DFT results

rhombohedral PbSiP<sub>2</sub> in #160 by PET-OMAD-S (machine-learned potential) (remark: doubtful: it includes the strain energy of another functional's geometry) -> E<sub>f</sub> 0.05 eV/atom
orthorhombic Pb<sub>3</sub>ZrTi<sub>2</sub>O<sub>9</sub> in #65 by r2SCAN -> E<sub>f</sub> -2.61 eV/atom
Cs2ClBr in R-3m by PET-OMat-S+D3(BJ) (machine-learned potential) -> E<sub>f</sub> -2.13 eV/atom
tetragonal Zr<sub>10</sub>NiSnAs<sub>4</sub> in #97 by PBE -> E<sub>f</sub> -0.76 eV/atom